DFT results

crystal	symmetry	system	method	remark	result
4H-carborundum	-	phosphorus at the silicon position complexed with boron at the carbon position, in its lowest form at each charge	hybrid DFT (HSE06)	not checked against measurements	relaxation volume ΔV_rel of the 0 charge state 2.3 Å3; strain derivative of the formation energy in charge state 0 under tensile biaxial strain in the (001) plane -59 meV/%; strain derivative of the defect formation energy under uniaxial tension along [100], charge state 0 -23 meV/%
B2 ruthenium monoaluminide	Pm-3m	gallium at the ruthenium position	DFT (r2SCAN)	not checked against measurements	defect relaxation volume 2.8 Å3; dE_f/dε for biaxial strain in the (001) plane, tension positive -41 meV/%; dE_f/dε (uniaxial stress ∥ [100], tensile ε > 0) -14 meV/%
gallium mononitride	-	ruthenium at an interstitial site, in its lowest form at each charge	hybrid DFT (HSE06)	not checked against measurements	trace of the relaxation volume tensor for q = +2, E_F at the VBM 13.2 Å3; relaxation volume for q = +2, E_F at the CBM 25.4 Å3; linear strain dependence of the formation energy under in-plane biaxial tension on (001), defect charge +2, Fermi level pinned at the valence band edge -377 meV/%; formation energy change per unit tensile strain under [100] uniaxial stress, q = +2, E_F at the valence band maximum -128 meV/%
bcc Fe	Im-3m	Sn on Fe's site	RPBE	this method missed its lab check	defect relaxation volume 12.2 Å3; dE_f/dε for biaxial strain in the (110) plane, tension positive -150 meV/%; dE_f/dε (uniaxial stress ∥ [100], tensile ε > 0) -40 meV/%
Mo	Im-3m	Ru on Mo's site	DFT (r2SCAN)	-	ΔV_rel, 216-site supercell -1.9 Å3; shortest defect–Mo distance 2.75 Å; Q_Bader(Ru), defect atom -0.86 e
C	Fd-3m	vacancy of C next to interstitial H, in its lowest form at each charge	hybrid DFT (HSE06)	-	relaxation volume ΔV_rel of the 0 charge state 2.4 Å3; lowest (most negative or least positive) strain derivative of the formation energy among defect orientations, (001) biaxial tension, q = 0 -169 meV/%; (dE_f/dε_∥)_max over orientations, (001) biaxial strain, tension positive, q = 0 -104 meV/%; lowest slope of formation energy vs. tensile strain among defect orientations, uniaxial stress along [110], charge 0 -95 meV/%; strain derivative of the defect formation energy for uniaxial stress along [110] (tensile strain positive), charge state 0, maximum over defect orientations -22 meV/%
wolfram	-	nitrogen at an interstitial site, in the lowest form on its migration path	RPBE	the same calculation in PBEsol missed its lab check	defect relaxation volume 7.8 Å3
aluminium nitride	-	ruthenium at the aluminum position, in its lowest form at each charge	hybrid DFT (HSE06)	not checked against measurements	relaxation volume ΔV_rel of the 0 charge state 4.3 Å3; strain derivative of the formation energy in charge state 0 under tensile biaxial strain in the (001) plane -178 meV/%; lowest slope of formation energy vs. tensile strain among defect orientations, uniaxial stress along [100], charge 0 -82 meV/%; strain derivative of the defect formation energy for uniaxial stress along [100] (tensile strain positive), charge state 0, maximum over defect orientations -26 meV/%
Ta	Im-3m	interstitial P	DFT (r2SCAN)	-	ΔV_rel, 216-site supercell 20.4 Å3; shortest defect–Ta distance 2.27 Å; Q_Bader(P), defect atom -1.76 e
elemental rhodium	-	substitutional antimony dopant	DFT-PBEsol	this method missed its lab check	defect relaxation volume 5.4 Å3; dE_f/dε for biaxial strain in the (111) plane, tension positive -148 meV/%; dE_f/dε (uniaxial stress ∥ [100], tensile ε > 0) -39 meV/%
alpha-aluminum(III) oxide	R-3c	ruthenium at the aluminum position, in its lowest form at each charge	DFT (r2SCAN)	not checked against measurements	trace of the relaxation volume tensor for q = -1, E_F at the VBM 8.1 Å3; relaxation volume for q = -1, E_F at the CBM 0.1 Å3; linear strain dependence of the formation energy under in-plane biaxial tension on (001), defect charge -1, Fermi level pinned at the valence band edge -284 meV/%; formation energy change per unit tensile strain under [100] uniaxial stress, q = -1, E_F at the valence band maximum -100 meV/%
monoclinic HfO2	P21/c	N on O's site next to a vacancy of O, in the lowest form on its migration path	hybrid DFT (HSE06)	a rival form or path lies close; not checked against measurements	trace of the relaxation volume tensor for q = -1, E_F at the VBM 0.8 Å3; relaxation volume for q = -1, E_F at the CBM 0.7 Å3
anatase TiO2	I41/amd	Fe on Ti's site, in its lowest form at each charge	DFT (r2SCAN)	not checked against measurements	trace of the relaxation volume tensor for q = -1, E_F at the VBM 1.2 Å3; relaxation volume for q = -1, E_F at the CBM 1.8 Å3
beta-Si3N4	P63/m	Al on Si's site next to interstitial O, in its lowest form at each charge	hybrid DFT (HSE06)	not checked against measurements	trace of the relaxation volume tensor for q = -1, E_F at the VBM 6.7 Å3; relaxation volume for q = -1, E_F at the CBM 4.5 Å3; linear strain dependence of the formation energy under in-plane biaxial tension on (001), defect charge -1, Fermi level pinned at the valence band edge -120 meV/%; rate of change of the formation energy with uniaxial-stress tensile strain along [100], q = -1, Fermi energy at the valence band edge, lowest value over orientations -85 meV/%; max ∂E_form/∂ε for [100] uniaxial stress, tension positive, maximum taken over orientations, charge state q = -1, ε_F = VBM -8 meV/%
rutile SnO2	P42/mnm	interstitial F, in the lowest form on its migration path	DFT (r2SCAN)	not checked against measurements	trace of the relaxation volume tensor for q = -1, E_F at the VBM 2.2 Å3; relaxation volume for q = -1, E_F at the CBM -6.4 Å3
titanium(III) nitride	-	chromium at the titanium position	DFT (r2SCAN)	not checked against measurements	defect relaxation volume -1.0 Å3; solute local moment 2.3 Bohr magnetons; ΔM_tot (defective minus pristine cell) 2.1 Bohr magnetons; dE_f/dε for biaxial strain in the (001) plane, tension positive 30 meV/%; dE_f/dε (uniaxial stress ∥ [100], tensile ε > 0) 12 meV/%
hexagonal Al5W	P6322	chlorine at the aluminum position, the 2d Al site	DFT (r2SCAN)	-	ΔV_rel, 216-site supercell 4.9 Å3; shortest defect–W distance 2.63 Å; distance of the Cl defect atom from the centre of its site 0.33 Å
orthorhombic lutetium monosilicide	Cmcm	vacancy on the lutetium sublattice	DFT (r2SCAN)	-	ΔV_rel, 192-site supercell -1.9 Å3; vacancy-to-nearest-Si distance 2.82 Å
cubic palladium	Fm-3m	oxygen at an interstitial site, most stable site, O next to 4 Pd	DFT (r2SCAN)	run without spin, though r2SCAN would give the crystal moments; rough, from a coarse k-mesh	defect relaxation volume 12.9 Å3
β-gallium sesquioxide	C2/m	vacancy on the gallium sublattice complexed with scandium at the gallium position, in the lowest form on its migration path	hybrid DFT (HSE06)	depends on the cell's size; a rival form or path lies close; not checked against measurements	trace of the relaxation volume tensor for q = -3, E_F at the VBM 9.1 Å3; relaxation volume for q = -3, E_F at the CBM -13.1 Å3
elemental silicon	-	nickel at an interstitial site complexed with a substitutional boron dopant, in its lowest form at each charge	hybrid DFT (HSE06)	-	trace of the relaxation volume tensor for q = -1, E_F at the VBM -14.8 Å3; relaxation volume for q = -1, E_F at the CBM -11.9 Å3; linear strain dependence of the formation energy under in-plane biaxial tension on (001), defect charge -1, Fermi level pinned at the valence band edge 114 meV/%; rate of change of the formation energy with uniaxial-stress tensile strain along [110], q = -1, Fermi energy at the valence band edge, lowest value over orientations 51 meV/%; max ∂E_form/∂ε for [110] uniaxial stress, tension positive, maximum taken over orientations, charge state q = -1, ε_F = VBM 56 meV/%
orthorhombic titanium disilicide	Cmcm	phosphorus at an interstitial site	DFT (r2SCAN)	a host atom left its site as it relaxed; another form has nearly the same energy	ΔV_rel, 216-site supercell 26.3 Å3; shortest defect–Si distance 2.08 Å; Q_Bader(P), defect atom -1.83 e
magnesium monoxide	-	zinc at an interstitial site, in the lowest form on its migration path	DFT (r2SCAN)	not checked against measurements	trace of the relaxation volume tensor for q = +2, E_F at the VBM 24.1 Å3; relaxation volume for q = +2, E_F at the CBM 43.7 Å3
cubic boron nitride	-	vacancy on the boron sublattice complexed with carbon at the nitrogen position, in its lowest form at each charge	hybrid DFT (HSE06)	not checked against measurements	trace of the relaxation volume tensor for q = -1, E_F at the VBM 2.6 Å3; relaxation volume for q = -1, E_F at the CBM 2.1 Å3; minimum dE_f/dε over defect orientations for biaxial tensile strain in the (001) plane, q = -1, E_F at the VBM -151 meV/%; biaxial strain coefficient of the defect formation energy ((001) plane, tensile positive), highest value over all orientations, charge state -1, Fermi energy at the valence-band edge -77 meV/%; rate of change of the formation energy with uniaxial-stress tensile strain along [110], q = -1, Fermi energy at the valence band edge, lowest value over orientations -143 meV/%; max ∂E_form/∂ε for [110] uniaxial stress, tension positive, maximum taken over orientations, charge state q = -1, ε_F = VBM 0 meV/%